DFT results

a-Al₂O₃/a-In₃GaZn₂O₈ stack, Al atom (bonded to 3 O at 1.74 to 1.80 Å and 1 N at 1.80 Å; bonded to the added N; 0.4 Å into the amorphous Al2O3 from the interface) at an O vacancy with added N (charge -1; 0.1 Å into the amorphous In3GaZn2O8 from the interface) in a stack by HSE06 ΔSCF (remark: atoms' shifts narrowly missed their lab check; one small model of the interface; the frozen core made Al's shifts 12% off in test molecules) → core-level Al 2p binding-energy shift (relative to the mean line inside the amorphous Al2O3 without the defect) -0.99 eV
a-Al₂O₃/a-InGaZnO₄ stack, Al atom (bonded to 4 O at 1.73 to 1.79 Å; 2.3 Å from the defect's centre; 3.4 Å into the amorphous Al2O3 from the interface) at an O vacancy with added H (charge +3; 3.4 Å into the amorphous Al2O3 from the interface) in a stack by HSE06 ΔSCF (remark: atoms' shifts narrowly missed their lab check; one small model of the interface; includes a wider rearrangement of the stack; atoms move off their sites; the passivant doesn't stay bonded at the defect; the frozen core made Al's shifts 12% off in test molecules) → core-level Al 2p binding-energy shift (relative to the same atom without the defect) 0.78 eV
hexagonal La₂O₃, substitutional Al impurity at the La site neighboring a substitutional Hf impurity at the La site, charge -1, atom: Al with 4 O at 1.77 to 1.84 Å, 1 Hf at 3.14 Å and 2 La at 3.23 Å, part of the defect by PBEsol ΔSCF on r²SCAN geometries (remark: such values missed their lab check, which had only other elements) → core-level Al 2p binding-energy shift (relative to Al on La's site at charge 0) -0.22 eV
α-Al2O3 (R-3c), Cl on O's site next to Y on Al's site, charge +1, atom: Al with 5 O at 1.78 to 2.01 Å and 1 Cl at 2.14 Å, 2.1 Å from the defect by r²SCAN ΔSCF (remark: such values missed their lab check, which had only other elements) → core-level Al 2p binding-energy shift (relative to the perfect crystal) 0.38 eV, initial-state part of the Al 2p shift (relative to the perfect crystal) 0.50 eV, final-state (screening) part of the Al 2p shift (relative to the perfect crystal) -0.12 eV
monoclinic HfO₂ (#14), substitutional Al impurity at the Hf site neighboring Cu at an interstitial site, charge -2, atom: Al with 5 O at 1.86 to 1.99 Å and 1 Cu at 2.56 Å, part of the defect by r²SCAN ΔSCF (remark: such values missed their lab check, which had only other elements) → core-level Al 2p binding-energy shift (relative to Al on Hf's site at charge -1) -0.21 eV, initial-state part of the Al 2p shift (relative to Al on Hf's site at charge -1) -0.14 eV, final-state (screening) part of the Al 2p shift (relative to Al on Hf's site at charge -1) -0.07 eV
MgO (#225), substitutional Al impurity at the Mg site neighboring a substitutional Na impurity at the Mg site, charge 0, atom: Al with 6 O at 1.94 to 2.01 Å, part of the defect by PBEsol ΔSCF on r²SCAN geometries (remark: such values missed their lab check, which had only other elements) → core-level Al 2p binding-energy shift (relative to Al on Mg's site at charge +1) -0.41 eV
a-Al₂O₃/a-InGa₃Zn₂O₈ stack, Al atom (bonded to 3 O at 1.74 to 1.77 Å and 1 N at 1.81 Å; bonded to the added N; 0.3 Å into the amorphous InGa3Zn2O8 from the interface) at an O vacancy with added NH (charge 0; 0.6 Å into the amorphous Al2O3 from the interface) in a stack by PBEsol ΔSCF on HSE06 geometries (remark: atoms' shifts narrowly missed their lab check; one small model of the interface; includes a wider rearrangement of the stack; the frozen core made Al's shifts 12% off in test molecules) → core-level Al 2p binding-energy shift (relative to the same atom without the defect) -0.28 eV, initial-state part of the Al 2p shift (relative to the same atom without the defect) -0.25 eV, final-state (screening) part of the Al 2p shift (relative to the same atom without the defect) -0.03 eV
coherent epitaxial film of Al₀.₂₅Ga₀.₇₅N on the (0001) surface of GaN, Al atom (bonded to 4 N at 1.85 to 2.13 Å; 2.0 Å from the defect's centre; 3.3 Å into the Al0.25Ga0.75N from the interface at the Ga face (0001) of GaN) at interstitial H (charge +1; 5.3 Å into the Al0.25Ga0.75N from the interface at the Ga face (0001) of GaN) in a stack by PBEsol ΔSCF on HSE06 geometries (remark: atoms' shifts narrowly missed their lab check; one small model of the interface; the alloy is an ordered stand-in; the frozen core made Al's shifts 12% off in test molecules) → core-level Al 2p binding-energy shift (relative to the mean line inside the Al0.25Ga0.75N without the defect) 0.90 eV, initial-state part of the Al 2p shift (relative to the mean line inside the Al0.25Ga0.75N without the defect) 0.97 eV, final-state (screening) part of the Al 2p shift (relative to the mean line inside the Al0.25Ga0.75N without the defect) -0.07 eV
Ti₃AlC(001)/m-HfO₂(001)/Ti₃AlC(001) stack, Al atom (bonded to 7 Ti at 2.72 to 2.90 Å, 1 Al at 2.74 Å and 1 Hf at 3.35 Å; bonded to the added Al; in the electrode's outer plane) at Al on Ti's site (in the electrode's outer plane) in a stack by PBEsol ΔSCF on r²SCAN geometries (remark: atoms' shifts narrowly missed their lab check; one small model of the interface; the stack's own moments are left out; the frozen core made Al's shifts 12% off in test molecules) → core-level Al 2p binding-energy shift (relative to the same atom without the defect) 0.19 eV, initial-state part of the Al 2p shift (relative to the same atom without the defect) 0.17 eV, final-state (screening) part of the Al 2p shift (relative to the same atom without the defect) 0.02 eV
β-Ga₂O₃, substitutional Al impurity at the Ga site neighboring a substitutional Zn impurity at the Ga site, charge -1, on the Ga site with 6 O at 1.94 to 2.07 Å, atom: Al with 6 O at 1.84 to 2.03 Å, part of the defect by r²SCAN ΔSCF (remark: such values missed their lab check, which had only other elements) → core-level Al 2p binding-energy shift (relative to Al on Ga's site at charge 0) -0.54 eV, initial-state part of the Al 2p shift (relative to Al on Ga's site at charge 0) -0.54 eV, final-state (screening) part of the Al 2p shift (relative to Al on Ga's site at charge 0) 0.00 eV
Al₀.₂₅Ga₀.₇₅N/Si₃N₄ heterostructure formed on the polar surfaces of Al₀.₂₅Ga₀.₇₅N, Al atom (bonded to 4 N at 1.88 to 1.91 Å; 4.5 Å from the defect's centre; 5.8 Å into the Al0.25Ga0.75N from the interface at the metal face (0001) of Al0.25Ga0.75N) at interstitial H (charge +1; 3.9 Å into the Al0.25Ga0.75N from the interface at the metal face (0001) of Al0.25Ga0.75N) in a stack by HSE06 ΔSCF (remark: atoms' shifts narrowly missed their lab check; one small model of the interface; the frozen core made Al's shifts 12% off in test molecules) → core-level Al 2p binding-energy shift (relative to the same atom without the defect) 0.27 eV
Al₂O₃/Al₀.₂₅Ga₀.₇₅N(0001), Al atom (bonded to 1 H at 1.78 Å, 3 O at 1.83 to 2.17 Å and 1 N at 1.91 Å; 1.9 Å from the defect's centre; 1.1 Å into the amorphous Al2O3 from the interface at the N face (000-1) of Al0.25Ga0.75N) at an O vacancy (charge 0; 1.7 Å into the amorphous Al2O3 from the interface at the N face (000-1) of Al0.25Ga0.75N) in a stack by PBEsol ΔSCF on HSE06 geometries (remark: atoms' shifts narrowly missed their lab check; one small model of the interface; the glass has partly ordered; atoms move off their sites; a bond of the stack has broken; the frozen core made Al's shifts 12% off in test molecules) → core-level Al 2p binding-energy shift (relative to the same atom without the defect) 0.32 eV, initial-state part of the Al 2p shift (relative to the same atom without the defect) 0.54 eV, final-state (screening) part of the Al 2p shift (relative to the same atom without the defect) -0.22 eV
wurtzite AlN (P63mc), B on Al's site next to S on N's site, charge -1, atom: Al with 3 N at 1.86 to 1.87 Å and 1 S at 2.17 Å, 2.2 Å from the defect by r²SCAN ΔSCF (remark: such values missed their lab check, which had only other elements) → core-level Al 2p binding-energy shift (relative to the perfect crystal) -0.44 eV, initial-state part of the Al 2p shift (relative to the perfect crystal) -0.31 eV, final-state (screening) part of the Al 2p shift (relative to the perfect crystal) -0.13 eV
Al₂O₃/4H-SiC(0001) interface, Al atom (bonded to 5 O at 1.82 to 2.01 Å; 1.7 Å from the defect's centre; 1.9 Å into the amorphous Al2O3 from the interface at the C face (000-1) of 4H-SiC) at an O vacancy (charge +2; 2.1 Å into the amorphous Al2O3 from the interface at the C face (000-1) of 4H-SiC) in a stack by r²SCAN ΔSCF on HSE06 geometries (remark: atoms' shifts narrowly missed their lab check; one small model of the interface; includes a wider rearrangement of the stack; the frozen core made Al's shifts 12% off in test molecules) → core-level Al 2p binding-energy shift (relative to the same atom without the defect) 1.30 eV
amorphous Al2O3 on amorphous SiO2, Al atom (bonded to 4 O at 1.71 to 1.83 Å; 3.0 Å from the defect's centre; 5.4 Å into the amorphous Al2O3 from the interface) at an O vacancy (charge 0; 5.2 Å into the amorphous Al2O3 from the interface) in a stack by PBEsol ΔSCF on HSE06 geometries (remark: atoms' shifts narrowly missed their lab check; one small model of the interface; the frozen core made Al's shifts 12% off in test molecules) → core-level Al 2p binding-energy shift (relative to the same atom without the defect) -0.23 eV, initial-state part of the Al 2p shift (relative to the same atom without the defect) -0.07 eV, final-state (screening) part of the Al 2p shift (relative to the same atom without the defect) -0.16 eV
4H-SiC, substitutional Al impurity at the Si site neighboring the C vacancy, 4H polytype, charge -1, on the C site with 4 Si at 1.88 to 1.90 Å and the Si site with 4 C at 1.88 to 1.89 Å, atom: Al with 3 C at 1.97 to 2.04 Å, part of the defect by HSE06 ΔSCF on r²SCAN geometries (remark: such values missed their lab check, which had only other elements; the ground state's spin is unsure) → core-level Al 2p binding-energy shift (relative to Al on Si's site at charge -1) 0.71 eV
amorphous HfO2 on amorphous Al2O3, Al atom (bonded to 3 O at 1.84 to 1.85 Å; 1.8 Å from the defect's centre; at the interface) at an O vacancy (charge 0; 0.5 Å into the amorphous HfO2 from the interface) in a stack by PBEsol ΔSCF on HSE06 geometries (remark: atoms' shifts narrowly missed their lab check; one small model of the interface; the frozen core made Al's shifts 12% off in test molecules) → core-level Al 2p binding-energy shift (relative to the mean line inside the amorphous Al2O3 without the defect) -0.65 eV, initial-state part of the Al 2p shift (relative to the mean line inside the amorphous Al2O3 without the defect) 0.23 eV, final-state (screening) part of the Al 2p shift (relative to the mean line inside the amorphous Al2O3 without the defect) -0.88 eV
amorphous Al2O3 between TaN(001) electrodes with 4.8 more O per nm², Al atom (bonded to 5 O at 1.93 to 2.13 Å and 1 C at 1.94 Å; bonded to the added C; 4.0 Å into the amorphous Al2O3 from the electrode's outer plane) at C on O's site (2.1 Å into the amorphous Al2O3 from the electrode's outer plane) in a stack by PBEsol ΔSCF on r²SCAN geometries (remark: atoms' shifts narrowly missed their lab check; one small model of the interface; the stack has a lower, rebuilt form; the frozen core made Al's shifts 12% off in test molecules) → core-level Al 2p binding-energy shift (relative to the same atom without the defect) -1.03 eV, initial-state part of the Al 2p shift (relative to the same atom without the defect) -0.71 eV, final-state (screening) part of the Al 2p shift (relative to the same atom without the defect) -0.32 eV
a-ZrO₂/a-Al₂O₃ stack, Al atom (bonded to 4 O at 1.75 to 1.77 Å; 2.2 Å from the defect's centre; 3.2 Å into the amorphous Al2O3 from the interface) at an O vacancy (charge +2; 1.1 Å into the amorphous Al2O3 from the interface) in a stack by HSE06 ΔSCF (remark: atoms' shifts narrowly missed their lab check; one small model of the interface; the frozen core made Al's shifts 12% off in test molecules) → core-level Al 2p binding-energy shift (relative to the same atom without the defect) 0.91 eV
Al₀.₂₅Ga₀.₇₅N/SiO₂ heterostructure formed on the polar surfaces of Al₀.₂₅Ga₀.₇₅N, Al atom (bonded to 1 O at 1.81 Å and 3 N at 1.90 to 1.93 Å; bonded to the added O; 1.3 Å into the Al0.25Ga0.75N from the interface at the N face (000-1) of Al0.25Ga0.75N) at an N dangling bond (backed by two Al and one Ga) with O in place of the N (charge 0; 1.0 Å into the Al0.25Ga0.75N from the interface at the N face (000-1) of Al0.25Ga0.75N) in a stack by r²SCAN ΔSCF on HSE06 geometries (remark: atoms' shifts narrowly missed their lab check; one small model of the interface; the frozen core made Al's shifts 12% off in test molecules) → core-level Al 2p binding-energy shift (relative to the same atom without the defect) 0.32 eV
β-phase Ga₂O₃(2̄01) with an amorphous Al₂O₃ overlayer, Al atom (bonded to 4 O at 1.75 to 1.87 Å; 2.4 Å from the defect's centre; 0.1 Å into the amorphous Al2O3 from the interface) at an O vacancy with added H (charge +3; 1.6 Å into the amorphous Al2O3 from the interface) in a stack by HSE06 ΔSCF (remark: atoms' shifts narrowly missed their lab check; one small model of the interface; the glass has partly ordered; includes a wider rearrangement of the stack; atoms move off their sites; the passivant doesn't stay bonded at the defect; the frozen core made Al's shifts 12% off in test molecules) → core-level Al 2p binding-energy shift (relative to the mean line inside the amorphous Al2O3 without the defect) 0.90 eV
a-Al₂O₃-coated MoS₂ monolayer, Al atom (bonded to 4 O at 1.81 to 1.85 Å and 1 F at 2.04 Å; bonded to the added F; 3.0 Å into the amorphous Al2O3 from the interface) at an O dangling bond (backed by two Al) with F in place of the O (charge 0; 2.0 Å into the amorphous Al2O3 from the interface) in a stack by r²SCAN ΔSCF on HSE06+D3(BJ) geometries (remark: atoms' shifts narrowly missed their lab check; one small model of the interface; the frozen core made Al's shifts 12% off in test molecules) → core-level Al 2p binding-energy shift (relative to the mean line inside the amorphous Al2O3 without the defect) 0.29 eV
amorphous Al2O3 on monolayer WSe2, Al atom (bonded to 5 O at 1.83 to 1.99 Å; 1.8 Å from the defect's centre; 2.2 Å into the amorphous Al2O3 from the interface) at an O dangling bond (backed by one Al) (charge -1; 1.4 Å into the amorphous Al2O3 from the interface) in a stack by r²SCAN ΔSCF on HSE06+D3(BJ) geometries (remark: atoms' shifts narrowly missed their lab check; one small model of the interface; includes a wider rearrangement of the stack; a bond of the stack has broken; the frozen core made Al's shifts 12% off in test molecules) → core-level Al 2p binding-energy shift (relative to the same atom without the defect) 0.14 eV